First-principles data

[transition-state theory on rev-vdW-DF2//r²SCAN+rVV10] β-Si3N4(0001) slab carrying 6.0 OH and 6.0 NH surface groups per nm², reaction O-H* + Ru(dmbd)(CO)3 → O-Ru(CO)3(dmbd·H)* (Ru(dmbd)(CO)3 = tricarbonyl(2,3-dimethylbutadiene)ruthenium), A = 1.50 nm², P = 10 Pa (remark: this method missed its lab check on sticking probabilities; the product can fall back, so it assumes a further step that takes 1 s; the saddle may be that of another motion; the slab has a lower form): log₁₀ of the net reaction rate per surface site (s⁻¹) at 150 °C, side reactions ignored = -13.1, log₁₀ of the net reaction rate per surface site (s⁻¹) at 250 °C, side reactions ignored = -13.5, log₁₀ of the net reaction rate per surface site (s⁻¹) at 350 °C, side reactions ignored = -13.8, log₁₀ of the net reaction rate per surface site (s⁻¹) at 450 °C, side reactions ignored = -13.9
[transition-state theory on r²SCAN+rVV10] amorphous SiO2 film surface with an areal OH density of 4.1/nm², reaction [C4H10O2Si]H* + MoO2Cl2 → [C4H10O2Si]MoO2Cl* + HCl at a full inhibitor layer of butyltrihydroxysilane (bound by Si(nBu)(OH)3 + H* → SiC4H11O2* + H2O; 2.8 per nm²), A = 1.45 nm², P = 10 Pa (remark: not checked against measurements; one patch of a glass that a learned potential made; the slab has a lower form; with estimated vibrations): log₁₀ of the net reaction rate per surface site (s⁻¹) at 250 °C, side reactions ignored = 2.2, log₁₀ of the net reaction rate per surface site (s⁻¹) at 400 °C, side reactions ignored = 1.5, log₁₀ of the net reaction rate per surface site (s⁻¹) at 550 °C, side reactions ignored = 1.1
[transition-state theory on optB88-vdW//r²SCAN+rVV10] bare W(110), reaction Hf(NMe2)4 → C8H23HfN4* + H* (by C-H scission; Hf(NMe2)4 = tetrakis(dimethylamido)hafnium) at a full inhibitor layer of 1,2-ethanedithiol (bound by ethanedithiol → C2H4* + 2 S* + H2; 2.0 per nm²), 1.48 nm² cell, gas at 10 Pa (remark: not checked against measurements; assumes that the H is carried off; the inhibitors move aside, over an unknown barrier; with estimated vibrations): log₁₀ of the net reaction rate per surface site (s⁻¹) at 150 °C, side reactions ignored = 3.4, log₁₀ of the net reaction rate per surface site (s⁻¹) at 250 °C, side reactions ignored = 1.5, log₁₀ of the net reaction rate per surface site (s⁻¹) at 350 °C, side reactions ignored = 0.2
[transition-state theory on optB88-vdW//r²SCAN+rVV10] bare Ru(0001), reaction [C4H9S]* + HfCpCl3 → Cl* + [C4H9S]Hf(C5H5)Cl2 (HfCpCl3 = trichloro(cyclopentadienyl)hafnium) at a full inhibitor layer of butanethiol (bound by BuSH → C4H9S* + ½ H2; 5.7 per nm²), 1.57 nm² cell, gas at 10 Pa (remark: not checked against measurements; from a constrained structure, not a true saddle; the final products' energy is unknown; with estimated vibrations): log₁₀ of the net reaction rate per surface site (s⁻¹) at 150 °C, side reactions ignored = -49.2, log₁₀ of the net reaction rate per surface site (s⁻¹) at 250 °C, side reactions ignored = -40.2, log₁₀ of the net reaction rate per surface site (s⁻¹) at 350 °C, side reactions ignored = -34.0
[transition-state theory on ωB97M-V//r²SCAN+rVV10] amorphous HfO2 film surface with an areal OH density of 6.7/nm², reaction O-H* + HfCp2Cl2 → O-Hf(C5H5)2Cl* + HCl (HfCp2Cl2 = dichlorobis(cyclopentadienyl)hafnium) at a full inhibitor layer of bis(dimethylamino)dimethylsilane (bound by SiMe2(NMe2)2 + H* → SiC4H12N* + C2H7N; 1.7 per nm²), less one molecule per cell,, A = 1.19 nm², P = 10 Pa (remark: not checked against measurements; from a constrained structure, not a true saddle; one patch of a glass that a learned potential made; with estimated vibrations): log₁₀ of the net reaction rate per surface site (s⁻¹) at 150 °C, side reactions ignored = -4.5, log₁₀ of the net reaction rate per surface site (s⁻¹) at 250 °C, side reactions ignored = -1.8, log₁₀ of the net reaction rate per surface site (s⁻¹) at 350 °C, side reactions ignored = -1.4
[transition-state theory on optB88-vdW//r²SCAN+rVV10] amorphous TiO2 film surface with an areal OH density of 4.1/nm², reaction O-H* + MoCl5 → O-MoCl4* + HCl at a full inhibitor layer of acetic acid (bound by AcOH + OH* → C2H3O2* + H2O; 4.1 per nm²), less one molecule per cell,, A = 1.46 nm², P = 10 Pa (remark: not checked against measurements; from a constrained structure, not a true saddle; one patch of a glass that a learned potential made; with estimated vibrations): log₁₀ of the net reaction rate per surface site (s⁻¹) at 250 °C, side reactions ignored = 4.1, log₁₀ of the net reaction rate per surface site (s⁻¹) at 400 °C, side reactions ignored = 4.1, log₁₀ of the net reaction rate per surface site (s⁻¹) at 550 °C, side reactions ignored = 3.9
[transition-state theory on optB88-vdW//r²SCAN+rVV10] amorphous Al2O3 with 7.2 OH per nm², reaction [C2H3O2]* + Mo(CO)6 → [C2H3O2]Mo(CO)5* + CO at a full inhibitor layer of acetic acid (bound by AcOH + OH* → C2H3O2* + H2O; 5.4 per nm²), less one molecule per cell,, 1.11 nm² cell, gas at 10 Pa (remark: not checked against measurements; one patch of a glass that a learned potential made; the reference layer relaxed to a lower form; the slab has a lower form; with estimated vibrations): log₁₀ of the net reaction rate per surface site (s⁻¹) at 150 °C, side reactions ignored = -5.0, log₁₀ of the net reaction rate per surface site (s⁻¹) at 250 °C, side reactions ignored = -4.1, log₁₀ of the net reaction rate per surface site (s⁻¹) at 350 °C, side reactions ignored = -3.5
[transition-state theory on rev-vdW-DF2//r²SCAN+rVV10] clean molybdenum (110) surface, reaction MoCl5 → MoCl4* + Cl* at a full inhibitor layer of pentanenitrile (bound by BuCN → C5H8N* + ½ H2; 2.6 per nm²), A = 1.54 nm², P = 10 Pa (remark: not checked against measurements; other bonds change too; the product can fall back, so it assumes a further step that takes 1 s; with estimated vibrations): log₁₀ of the net reaction rate per surface site (s⁻¹) at 250 °C, side reactions ignored = 3.5, log₁₀ of the net reaction rate per surface site (s⁻¹) at 400 °C, side reactions ignored = -0.4, log₁₀ of the net reaction rate per surface site (s⁻¹) at 550 °C, side reactions ignored = -2.9
[transition-state theory on optB88-vdW//r²SCAN+rVV10] clean copper (111) surface, reaction Hf(NMe2)4 → Hf(NMe2)3* + NMe2* (Hf(NMe2)4 = tetrakis(dimethylamido)hafnium) at a full inhibitor layer of acetylacetone (enol) (bound by Hacac → C5H7O2* + ½ H2; 2.7 per nm²), less one molecule per cell,, A = 1.48 nm², P = 10 Pa (remark: not checked against measurements; the inhibitors move aside, over an unknown barrier; the product can fall back, so it assumes a further step that takes 1 s; with estimated vibrations): log₁₀ of the net reaction rate per surface site (s⁻¹) at 150 °C, side reactions ignored = -18.9, log₁₀ of the net reaction rate per surface site (s⁻¹) at 250 °C, side reactions ignored = -18.8, log₁₀ of the net reaction rate per surface site (s⁻¹) at 350 °C, side reactions ignored = -18.7
[transition-state theory on optB88-vdW//r²SCAN+rVV10] clean platinum (111) surface, reaction Hf(NMe2)4 → Hf(NMe2)3* + NMe2* (Hf(NMe2)4 = tetrakis(dimethylamido)hafnium) at a full inhibitor layer of butanethiol (bound by BuSH → C4H9S* + ½ H2; 5.4 per nm²), A = 1.67 nm², P = 10 Pa (remark: not checked against measurements; a surface atom is drawn up, over an unknown barrier; from a constrained structure, not a true saddle; the final products' energy is unknown; with estimated vibrations): log₁₀ of the net reaction rate per surface site (s⁻¹) at 150 °C, side reactions ignored = -39.4, log₁₀ of the net reaction rate per surface site (s⁻¹) at 250 °C, side reactions ignored = -33.3, log₁₀ of the net reaction rate per surface site (s⁻¹) at 350 °C, side reactions ignored = -29.1
[transition-state theory on rev-vdW-DF2//r²SCAN+rVV10] clean TiN (100) facet, reaction [C2H5O]* + Mo(PhEt)2 → [C2H5O]Mo(PhEt)* + PhEt (Mo(PhEt)2 = bis(ethylbenzene)molybdenum) at a full inhibitor layer of ethanol (bound by EtOH → C2H5O* + ½ H2; 6.7 per nm²), A = 1.78 nm², P = 10 Pa (remark: not checked against measurements; a by-product's leaving isn't counted; a spectator ligand has slipped on or left its metal; from a constrained structure, not a true saddle; its electronic state is in doubt; other bonds change too; with estimated vibrations): log₁₀ of the net reaction rate per surface site (s⁻¹) at 150 °C, side reactions ignored = -38.0, log₁₀ of the net reaction rate per surface site (s⁻¹) at 250 °C, side reactions ignored = -31.1, log₁₀ of the net reaction rate per surface site (s⁻¹) at 350 °C, side reactions ignored = -26.3
[transition-state theory on r²SCAN+rVV10] Si(100)-(2×1) with H-Si-Si-H surface dimers (one H per dimer atom), reaction HfCp2Me2 → Hf(C5H5)2Me* + Me* (opening one of the surface's Si-Si bonds; HfCp2Me2 = bis(cyclopentadienyl)dimethylhafnium), A = 1.18 nm², P = 10 Pa (remark: this method missed its lab check on sticking probabilities; a lower path may exist; with estimated vibrations): log₁₀ of the net reaction rate per surface site (s⁻¹) at 150 °C, side reactions ignored = -22.5, log₁₀ of the net reaction rate per surface site (s⁻¹) at 250 °C, side reactions ignored = -18.6, log₁₀ of the net reaction rate per surface site (s⁻¹) at 350 °C, side reactions ignored = -16.0, log₁₀ of the net reaction rate per surface site (s⁻¹) at 450 °C, side reactions ignored = -14.1
[transition-state theory on optB88-vdW//r²SCAN+rVV10] amorphous Ta2O5 at a coverage of 4.7 OH/nm² after conversion of one O-H* site to O-Ru(EtCp)* by Ru(EtCp)₂ with release of EtCpH, reaction Ru(EtCp)* + H2 → RuH(EtCp)* + H* (with that H on an atom that held the fragment), A = 1.27 nm², P = 10 Pa (remark: not checked against measurements; one patch of a glass that a learned potential made; the adsorbed molecule has a nearly broken bond; the product can fall back, so it assumes a further step that takes 1 s; the slab has a lower form): log₁₀ of the net reaction rate per surface site (s⁻¹) at 150 °C, side reactions ignored = -16.0, log₁₀ of the net reaction rate per surface site (s⁻¹) at 250 °C, side reactions ignored = -14.9, log₁₀ of the net reaction rate per surface site (s⁻¹) at 350 °C, side reactions ignored = -14.3, log₁₀ of the net reaction rate per surface site (s⁻¹) at 450 °C, side reactions ignored = -13.8